First-principles data

Formula; Case; Theory; Remark; Solute segregation energy to the lowest-energy site from a substitutional site in bulk W (negative if bound) [eV]
Cl at the Σ3 (112)[1-10] symmetric tilt grain boundary in bcc W; one solute atom per 0.74 nm²; PBEsol; the same calculation in r2SCAN missed its lab check; -0.70